Computed values

r²SCAN-D4//PBE0-D3(BJ) gives the gas-phase reaction [Li(OEt)]2 → 2 Li(OEt) (remark: not checked against measurements) a dissociation enthalpy ΔH at 298 K of 236.7 kJ mol⁻¹.
ωB97M(2)//PBE0-D3(BJ) gives the gas-phase reaction [Sc(OEt)3]2 → 2 Sc(OEt)3 (remark: not checked against measurements) a dissociation enthalpy ΔH at 298 K of 277.6 kJ mol⁻¹.
ωB97M(2)//PBE0-D3(BJ) gives the gas-phase reaction [CaF2]2 → 2 CaF2 (remark: not checked against measurements) a dissociation enthalpy ΔH at 298 K of 273.9 kJ mol⁻¹.
PBE0-D3(BJ) predicts that the gas-phase reaction [Ag(NEtMe)]2 → 2 Ag(NEtMe) (remark: not checked against measurements) has a dissociation enthalpy ΔH at 298 K of 192.2 kJ mol⁻¹ and a ΔS of reaction at T = 298 K and p = 1 bar of 202 J/(mol K).
ωB97M(2)//PBE0-D3(BJ) predicts that the gas-phase reaction [HfMe4]2 → 2 HfMe4 (remark: not checked against measurements) has a dissociation enthalpy ΔH at 298 K of 53.8 kJ mol⁻¹.
r²SCAN-D4//PBE0-D3(BJ) predicts that the gas-phase reaction Ru2Cl8 → 2 RuCl4 (remark: not checked against measurements; a ground state's spin is unsure) has a ΔH_diss at 298 K of 109.2 kJ mol⁻¹.
PBE0-D3(BJ) predicts that the gas-phase reaction [La(NEt2)3]2 → 2 La(NEt2)3 (remark: not checked against measurements) has a dissociation enthalpy ΔH at 298 K of 206.9 kJ mol⁻¹ and a ΔS of reaction at T = 298 K and p = 1 bar of 223 J/(mol K).
CCSD(T)//PBE0-D3(BJ) predicts that the gas-phase reaction [Ga(SH)3]2 → 2 Ga(SH)3 (remark: not checked against measurements) has a dissociation enthalpy ΔH at 298 K of 89.3 kJ mol⁻¹.
ωB97M-V//PBE0-D3(BJ) gives the gas-phase reaction [AlH2(NEt2)]2 → 2 AlH2(NEt2) (remark: not checked against measurements) a dissociation enthalpy ΔH at 298 K of 238.0 kJ mol⁻¹, a reaction Gibbs free energy at 298 K and 1 bar of 173 kJ mol⁻¹, a reaction Gibbs free energy at 500 K and 1 bar of 129 kJ mol⁻¹ and a reaction Gibbs free energy at 700 K and 1 bar of 86 kJ mol⁻¹.
r²SCAN-D4//PBE0-D3(BJ) gives the gas-phase reaction [V(CF3)4]2 → 2 V(CF3)4 (remark: not checked against measurements; a ground state's spin is unsure) a dissociation enthalpy ΔH at 298 K of 12.5 kJ mol⁻¹.
ωB97M-V//PBE0-D3(BJ) gives the gas-phase reaction [NbEt5]2 → 2 NbEt5 (remark: not checked against measurements; the dimer is a loose pair) a dissociation enthalpy ΔH at 298 K of 25.6 kJ mol⁻¹, a reaction Gibbs free energy at 298 K and 1 bar of -30 kJ mol⁻¹, a reaction Gibbs free energy at 500 K and 1 bar of -73 kJ mol⁻¹ and a reaction Gibbs free energy at 700 K and 1 bar of -116 kJ mol⁻¹.
RPBE//PBE0-D3(BJ) gives the gas-phase reaction Al2I6 → 2 AlI3 (remark: not checked against measurements) a ΔH_diss at 298 K of 53.1 kJ mol⁻¹.
ωB97M(2)//PBE0-D3(BJ) gives the gas-phase reaction [GaMeCl2]2 → 2 GaMeCl2 a dissociation enthalpy ΔH at 298 K of 101.8 kJ mol⁻¹.
ωB97M-V//PBE0-D3(BJ) predicts that the gas-phase reaction [Mg(OMe)2]2 → 2 Mg(OMe)2 (remark: not checked against measurements) has a dissociation enthalpy ΔH at 298 K of 275.2 kJ mol⁻¹, a reaction Gibbs free energy at 298 K and 1 bar of 237 kJ mol⁻¹, a reaction Gibbs free energy at 500 K and 1 bar of 209 kJ mol⁻¹ and a reaction Gibbs free energy at 700 K and 1 bar of 182 kJ mol⁻¹.
ωB97M(2)//PBE0-D3(BJ) predicts that the gas-phase reaction [Ga(NMe2)]2 → 2 Ga(NMe2) (remark: not checked against measurements) has a dissociation enthalpy ΔH at 298 K of 85.0 kJ mol⁻¹.
ωB97M-V//PBE0-D3(BJ) predicts that the gas-phase reaction [ZrEt4]2 → 2 ZrEt4 (remark: not checked against measurements) has a dissociation enthalpy ΔH at 298 K of 80.8 kJ mol⁻¹, a reaction Gibbs free energy at 298 K and 1 bar of -8 kJ mol⁻¹, a reaction Gibbs free energy at 500 K and 1 bar of -62 kJ mol⁻¹ and a reaction Gibbs free energy at 700 K and 1 bar of -114 kJ mol⁻¹.
ωB97M(2)//PBE0-D3(BJ) gives the gas-phase reaction Ru2O2F8 → 2 RuOF4 (remark: not checked against measurements) a ΔH_diss at 298 K of 24.3 kJ mol⁻¹.
ωB97M-V//PBE0-D3(BJ) predicts that the gas-phase reaction [MnI2]2 → 2 MnI2 (remark: not checked against measurements; spin-contaminated; a ground state's spin is unsure) has a dissociation enthalpy ΔH at 298 K of 147.2 kJ mol⁻¹, a reaction Gibbs free energy at 298 K and 1 bar of 96 kJ mol⁻¹, a reaction Gibbs free energy at 500 K and 1 bar of 60 kJ mol⁻¹ and a reaction Gibbs free energy at 700 K and 1 bar of 23 kJ mol⁻¹.
r²SCAN-D4//PBE0-D3(BJ) gives the gas-phase reaction Ru2F10 → 2 RuF5 (remark: not checked against measurements; a ground state's spin is unsure) a ΔH_diss at 298 K of 196.0 kJ mol⁻¹.
PBE0-D3(BJ) gives the gas-phase reaction [B(iPr)3]2 → 2 B(iPr)3 (remark: not checked against measurements; the dimer is a loose pair) a dissociation enthalpy ΔH at 298 K of 14.3 kJ mol⁻¹ and a ΔS of reaction at T = 298 K and p = 1 bar of 148 J/(mol K).
CCSD(T)//PBE0-D3(BJ) gives the gas-phase reaction [Ta(NH2)5]2 → 2 Ta(NH2)5 (remark: not checked against measurements) a dissociation enthalpy ΔH at 298 K of 148.6 kJ mol⁻¹.
ωB97M(2)//PBE0-D3(BJ) gives the gas-phase reaction [GaH2Cl]2 → 2 GaH2Cl (remark: not checked against measurements) a dissociation enthalpy ΔH at 298 K of 107.1 kJ mol⁻¹.
r²SCAN-D4//PBE0-D3(BJ) gives the gas-phase reaction [AlH2Et]2 → 2 AlH2Et (remark: not checked against measurements) a dissociation enthalpy ΔH at 298 K of 159.5 kJ mol⁻¹.
ωB97M-V//PBE0-D3(BJ) gives the gas-phase reaction [LiI]2 → 2 LiI a dissociation enthalpy ΔH at 298 K of 184.9 kJ mol⁻¹, a reaction Gibbs free energy at 298 K and 1 bar of 146 kJ mol⁻¹, a reaction Gibbs free energy at 500 K and 1 bar of 119 kJ mol⁻¹ and a reaction Gibbs free energy at 700 K and 1 bar of 92 kJ mol⁻¹.